Calculated properties

| compound | system | theory | remark | minimum pseudocubic lattice parameter [Å] | intermediate pseudocubic lattice parameter [Å] | largest pseudocubic lattice parameter [Å] |
|---|---|---|---|---|---|---|
| tetragonal (P42/nmc) ZrO2 with La on 6.25% of the cation sites, Sc on 6.25% of the cation sites and compensating vacancies on 3.12% of the O sites | stress-free, one quasi-random Zr28La2Sc2O62 cell | DFT-LDA | not checked against measurements; the tetragonal cell is distorted, and is tetragonal only on average | 5.069 | 5.071 | 5.115 |
| (La, V) co-doped monoclinic HfO2 (P21/c) with 6.25% La and 6.25% V on the cation sites | zero external stress, random alloy modelled by one Hf28La2V2O64 SQS | DFT (PBEsol) | not checked against measurements | 5.117 | 5.172 | 5.345 |
| calcium-doped ZrO2, antipolar orthorhombic phase (Pbca), 6.25% of cation sites doped, 3.12% of oxygen sites vacant as compensation | Zr30Ca2O62 SQS supercell, one configuration, matched to the polar phase's (001) plane at 0% biaxial strain, own lowest-energy orientation | DFT (PBEsol) | not checked against measurements | 5.079 | 5.112 | 5.206 |
| polar Pca2₁ Hf0.5Zr0.5O2 containing Ga on 12.5% of cation sites together with compensating O-site vacancies on 3.12% of O sites | Hf14Zr14Ga4O62 SQS supercell, one configuration, matched to the polar phase's (111) plane at -2% biaxial strain, own lowest-energy orientation | r²SCAN+rVV10 | not checked against measurements; the best-oriented polar phase is strongly distorted | 4.998 | 5.042 | 5.214 |